C2H8N10O4 (space group P21/c) by r²SCAN+rVV10 → calculated min. direct gap 3.86 eV
Cs2SrFeBr6 (space group C2/m) by HSE → calculated min. direct gap 3.85 eV